Simulation summary

| Formula | Space group | System | Theory | Remark | Highest-frequency Γ mode without LO–TO splitting [cm^-1] |
|---|---|---|---|---|---|
| Tl3TeBr | C2/m | -1.5% biaxial strain in the (100) plane | PBEsol | without LO-TO splitting | 108 |
| IrCoCuAl | F-43m | - | PET-OMat-S (machine-learned potential) | without LO-TO splitting | 318 |
| rhombohedral Ir4NiSi2 | R-3m | ε_biax = +4.5% in the (0001) plane, all other strains zero | PET-OMAD-S (machine-learned potential) | without LO-TO splitting | 339 |
| trigonal AuAl3P4 | P3m1 | - | GFN1-xTB (tight binding) | without LO-TO splitting | 427 |